Simulation summary

Ba$_{2}$FeRuO$_{6}$ (Fm$\bar{3}$m) by r²SCAN+U -> per-axis rms displacement of Ba atoms from equilibrium at 298 K 0.070 Å, per-axis rms displacement of Fe atoms from equilibrium at 298 K 0.069 Å, per-axis rms displacement of Ru atoms from equilibrium at 298 K 0.051 Å, per-axis rms displacement of O atoms from equilibrium at 298 K 0.079 Å
Cs$_{2}$KVF$_{6}$ (R$\bar{3}$m) by r²SCAN+U -> per-axis rms displacement of Cs atoms from equilibrium at 298 K 0.135 Å, per-axis rms displacement of K atoms from equilibrium at 298 K 0.110 Å, per-axis rms displacement of V atoms from equilibrium at 298 K 0.093 Å, per-axis rms displacement of F atoms from equilibrium at 298 K 0.150 Å
Cu$_{2}$(AsO$_{4}$)Cl (P2$_{1}$/m) by r2SCAN meta-GGA -> per-axis rms displacement of Cu atoms from equilibrium at 298 K 0.100 Å, per-axis rms displacement of As atoms from equilibrium at 298 K 0.078 Å, per-axis rms displacement of O atoms from equilibrium at 298 K 0.107 Å, per-axis rms displacement of Cl atoms from equilibrium at 298 K 0.107 Å
ZnCo$_{2}$F$_{6}$ (P$\bar{3}$1m) by r²SCAN+U -> per-axis rms displacement of Zn atoms from equilibrium at 298 K 0.081 Å, per-axis rms displacement of Co atoms from equilibrium at 298 K 0.084 Å, per-axis rms displacement of F atoms from equilibrium at 298 K 0.099 Å
Y6MnSi2S14 (P3) by r2SCAN meta-GGA -> per-axis rms displacement of Y atoms from equilibrium at 298 K 0.088 Å, per-axis rms displacement of Mn atoms from equilibrium at 298 K 0.099 Å, per-axis rms displacement of Si atoms from equilibrium at 298 K 0.079 Å, per-axis rms displacement of S atoms from equilibrium at 298 K 0.087 Å
diaboleite (Pb2Cu(OH)4Cl2) by r²SCAN+rVV10 -> per-axis rms displacement of Pb atoms from equilibrium at 298 K 0.113 Å, per-axis rms displacement of Cu atoms from equilibrium at 298 K 0.106 Å, per-axis rms displacement of O atoms from equilibrium at 298 K 0.117 Å, per-axis rms displacement of H atoms from equilibrium at 298 K 0.178 Å, per-axis rms displacement of Cl atoms from equilibrium at 298 K 0.138 Å
2H-MoS$_{2}$ by r²SCAN+rVV10 -> per-axis rms displacement of Mo atoms from equilibrium at 298 K 0.067 Å, per-axis rms displacement of S atoms from equilibrium at 298 K 0.077 Å
Cs4Ni3F10 (Cmce) by r²SCAN+U -> per-axis rms displacement of Cs atoms from equilibrium at 298 K 0.130 Å, per-axis rms displacement of Ni atoms from equilibrium at 298 K 0.097 Å, per-axis rms displacement of F atoms from equilibrium at 298 K 0.128 Å
Sr$_{3}$SmRhO$_{6}$ (R$\bar{3}$c) by r2SCAN meta-GGA -> per-axis rms displacement of Sr atoms from equilibrium at 298 K 0.076 Å, per-axis rms displacement of Sm atoms from equilibrium at 298 K 0.064 Å, per-axis rms displacement of Rh atoms from equilibrium at 298 K 0.056 Å, per-axis rms displacement of O atoms from equilibrium at 298 K 0.083 Å
NiTi$_{3}$S$_{6}$ (P$\bar{3}$1c) by r2SCAN meta-GGA -> per-axis rms displacement of Ni atoms from equilibrium at 298 K 0.094 Å, per-axis rms displacement of Ti atoms from equilibrium at 298 K 0.085 Å, per-axis rms displacement of S atoms from equilibrium at 298 K 0.077 Å
Ba$_{3}$MnUS$_{6}$ (R$\bar{3}$c) by r²SCAN+rVV10 -> per-axis rms displacement of Ba atoms from equilibrium at 298 K 0.095 Å, per-axis rms displacement of Mn atoms from equilibrium at 298 K 0.103 Å, per-axis rms displacement of U atoms from equilibrium at 298 K 0.079 Å, per-axis rms displacement of S atoms from equilibrium at 298 K 0.096 Å
ZnMn(CO$_{3}$)$_{2}$ (R$\bar{3}$) by r²SCAN+U -> per-axis rms displacement of Zn atoms from equilibrium at 298 K 0.082 Å, per-axis rms displacement of Mn atoms from equilibrium at 298 K 0.082 Å, per-axis rms displacement of C atoms from equilibrium at 298 K 0.075 Å, per-axis rms displacement of O atoms from equilibrium at 298 K 0.089 Å
Ba$_{5}$O(PO$_{4}$)$_{3}$ (P6$_{3}$/m) by r2SCAN meta-GGA -> per-axis rms displacement of Ba atoms from equilibrium at 298 K 0.098 Å, per-axis rms displacement of P atoms from equilibrium at 298 K 0.083 Å, per-axis rms displacement of O atoms from equilibrium at 298 K 0.139 Å
Ba$_{3}$Fe$_{2}$TeO$_{9}$ (P6$_{3}$mc) by r²SCAN+U -> per-axis rms displacement of Ba atoms from equilibrium at 298 K 0.082 Å, per-axis rms displacement of Fe atoms from equilibrium at 298 K 0.069 Å, per-axis rms displacement of Te atoms from equilibrium at 298 K 0.059 Å, per-axis rms displacement of O atoms from equilibrium at 298 K 0.091 Å
LaBS$_{3}$ (Pna2$_{1}$) by r2SCAN meta-GGA -> per-axis rms displacement of La atoms from equilibrium at 298 K 0.096 Å, per-axis rms displacement of B atoms from equilibrium at 298 K 0.102 Å, per-axis rms displacement of S atoms from equilibrium at 298 K 0.106 Å
Zr3Al4C6 (R-3m) by r2SCAN meta-GGA -> per-axis rms displacement of Zr atoms from equilibrium at 298 K 0.051 Å, per-axis rms displacement of Al atoms from equilibrium at 298 K 0.062 Å, per-axis rms displacement of C atoms from equilibrium at 298 K 0.061 Å